Computed values

Compound  Symmetry  System  Theory  Result
SrAl₆ZrO₁₂  C2, No. 5  ε_biax = -2% in the (100) plane  HSE06@PBE  calculated smallest valence-to-conduction band gap at the same k-point 5.727 eV
ScHfCo₂  P4/mmm, No. 123  ordered, space group P4/mmm, 67% unlike pairs  PET-OMat-S (machine-learned potential)  transverse sound velocity v_t of the polycrystalline aggregate 2.567 km/s; Debye characteristic temperature from elastic data 342.0 K
KNaSbNbO₆  F4̄3m, No. 216  -  GGA-PBE  average electron effective mass 0.35 m₀
VSi  Cmmm, No. 65  -  MACE-MPA-0 (machine-learned potential)  mean atomic volume 13.0 Å³/atom